First-principles data

Within harmonic transition-state theory on rev-vdW-DF2, Rh(CH₂CHCH₂)(CO)₂_ads → Rh(CH₂CHCH₂)(CO)_ads + CO_ads on the Rh(211) slab (areal density of preadsorbed CO = 7.5 nm⁻²) (in-plane cell area 1.07 nm²) (remark: this method missed its lab check on clean surfaces' barriers; may be too fast, as any rise to the separated fragments isn't counted) is found to have a log10 of the reactive sticking probability at 300 °C, assuming no blocking by the layer of 0.0. Within PBEsol, the band of the Ga-O stretch of OH bonded to Ga (one mode per cell) at the reacting site after the step Ga-O-H* + HfCl4 → Ga-O-HfCl3* + HCl (earlier: GaMe3 binds at O-H and loses Me as CH4, then H2O replaces the grafted group's Me with OH, releasing CH4 (twice)) on α-cristobalite SiO₂(101) with a single-silanol density of 4.9 nm⁻² (in-plane cell area of 1.6 nm²) (remark: another conformer than in r2SCAN+rVV10; the product may have lower forms) is found to have an average length of the bonds undergoing the stretching vibration of 1.798 angstrom. An O atom (bonded to 1 Ga and 3 Zn; 2.73 Å from the defect) at an O vacancy (charge 0; the missing O was bonded to 1 Ga and 2 Zn; nearest metals Zn at 1.6 Å, Zn at 1.6 Å, Ga at 2.4 Å, Zn at 2.7 Å and Zn at 2.8 Å) in gallium zinc oxide (amorphous, 1 Ga per 5 Zn) was studied in HSE06 on r2SCAN geometries (remark: such values missed their lab check; a learned potential made the glass), where its ¹⁷O quadrupole coupling C_Q (eQV_zz/h) equals -3.05 MHz. A pair made of substitutional Y on the Al site and an O monovacancy (Y_{Al}–V_{O}) in α-alumina (spin magnetic moments of 1 and 0 μB in charge states -1 and -2, respectively) was studied in HISS (remark: the spin is unsure; a lower electronic state was found; such values missed their lab check), where its emission bandwidth at 0 K for hole capture by a center of charge -2 equals 0.70 eV.